Computed values

CaSnV2O8 (space group C2/m, no. 12)
functional: r²SCAN
r.m.s. amplitude of vibration of vanadium parallel to the a axis at 298 K: 0.084 Å
u_rms(V) along b at 298 K: 0.070 Å
V c-axis RMS displacement at 298 K: 0.082 Å
r.m.s. amplitude of vibration of oxygen parallel to the a axis at 298 K: 0.111 Å
u_rms(O) along b at 298 K: 0.103 Å
O c-axis RMS displacement at 298 K: 0.102 Å

Ca2OsO6 (space group P42/mnm, no. 136)
functional: r²SCAN
Ca c-axis RMS displacement at 298 K: 0.077 Å
rms thermal displacement of Ca atoms normal to the c axis at 298 K: 0.103 Å
Os c-axis RMS displacement at 298 K: 0.062 Å
rms thermal displacement of Os atoms normal to the c axis at 298 K: 0.070 Å
O c-axis RMS displacement at 298 K: 0.098 Å
rms thermal displacement of O atoms normal to the c axis at 298 K: 0.110 Å

Sr2ZrO4 (space group Pbam)
functional: r²SCAN
r.m.s. amplitude of vibration of oxygen parallel to the a axis at 298 K: 0.078 Å
u_rms(O) along b at 298 K: 0.082 Å
O c-axis RMS displacement at 298 K: 0.077 Å

KBa4Bi3O (space group I4/mcm, no. 140)
functional: r2SCAN+rVV10
K c-axis RMS displacement at 298 K: 0.242 Å
rms thermal displacement of K atoms normal to the c axis at 298 K: 0.129 Å
Ba c-axis RMS displacement at 298 K: 0.113 Å
rms thermal displacement of Ba atoms normal to the c axis at 298 K: 0.120 Å
Bi c-axis RMS displacement at 298 K: 0.124 Å
rms thermal displacement of Bi atoms normal to the c axis at 298 K: 0.114 Å

ZnS2O6F2 (space group P-3, no. 147)
functional: r2SCAN+rVV10
Zn c-axis RMS displacement at 298 K: 0.141 Å
rms thermal displacement of Zn atoms normal to the c axis at 298 K: 0.109 Å
S c-axis RMS displacement at 298 K: 0.123 Å
rms thermal displacement of S atoms normal to the c axis at 298 K: 0.108 Å
O c-axis RMS displacement at 298 K: 0.160 Å
rms thermal displacement of O atoms normal to the c axis at 298 K: 0.123 Å

CuBSeS (space group Cc, no. 9)
functional: r²SCAN
r.m.s. amplitude of vibration of copper parallel to the a axis at 298 K: 0.096 Å
u_rms(Cu) along b at 298 K: 0.098 Å
Cu c-axis RMS displacement at 298 K: 0.099 Å
r.m.s. amplitude of vibration of boron parallel to the a axis at 298 K: 0.078 Å
u_rms(B) along b at 298 K: 0.079 Å
B c-axis RMS displacement at 298 K: 0.077 Å

RbKAgF6 (space group Cm, no. 8)
functional: r²SCAN
r.m.s. amplitude of vibration of silver parallel to the a axis at 298 K: 0.103 Å
u_rms(Ag) along b at 298 K: 0.107 Å
Ag c-axis RMS displacement at 298 K: 0.120 Å
r.m.s. amplitude of vibration of fluorine parallel to the a axis at 298 K: 0.151 Å
u_rms(F) along b at 298 K: 0.155 Å
F c-axis RMS displacement at 298 K: 0.158 Å

Ba5Se4S (space group Immm)
functional: r2SCAN+rVV10
r.m.s. amplitude of vibration of barium parallel to the a axis at 298 K: 0.103 Å
u_rms(Ba) along b at 298 K: 0.105 Å
Ba c-axis RMS displacement at 298 K: 0.103 Å
r.m.s. amplitude of vibration of selenium parallel to the a axis at 298 K: 0.107 Å
u_rms(Se) along b at 298 K: 0.106 Å
Se c-axis RMS displacement at 298 K: 0.107 Å

Cu2GeSe3 (space group Cc)
functional: r²SCAN
r.m.s. amplitude of vibration of selenium parallel to the a axis at 298 K: 0.100 Å
u_rms(Se) along b at 298 K: 0.100 Å
Se c-axis RMS displacement at 298 K: 0.106 Å

BaCuAs (space group P63/mmc, no. 194)
functional: r2SCAN+rVV10
Ba c-axis RMS displacement at 298 K: 0.095 Å
rms thermal displacement of Ba atoms normal to the c axis at 298 K: 0.094 Å
Cu c-axis RMS displacement at 298 K: 0.103 Å
rms thermal displacement of Cu atoms normal to the c axis at 298 K: 0.100 Å
As c-axis RMS displacement at 298 K: 0.104 Å
rms thermal displacement of As atoms normal to the c axis at 298 K: 0.080 Å

K3Sc3SnS8 (space group R-3m, no. 166)
functional: r²SCAN
K c-axis RMS displacement at 298 K: 0.113 Å
rms thermal displacement of K atoms normal to the c axis at 298 K: 0.138 Å
Sc c-axis RMS displacement at 298 K: 0.104 Å
rms thermal displacement of Sc atoms normal to the c axis at 298 K: 0.087 Å
Sn c-axis RMS displacement at 298 K: 0.105 Å
rms thermal displacement of Sn atoms normal to the c axis at 298 K: 0.086 Å

MnSeO4 (space group Pnma, no. 62)
functional: r2SCAN+U
r.m.s. amplitude of vibration of manganese parallel to the a axis at 298 K: 0.107 Å
u_rms(Mn) along b at 298 K: 0.097 Å
Mn c-axis RMS displacement at 298 K: 0.116 Å
r.m.s. amplitude of vibration of selenium parallel to the a axis at 298 K: 0.076 Å
u_rms(Se) along b at 298 K: 0.090 Å
Se c-axis RMS displacement at 298 K: 0.083 Å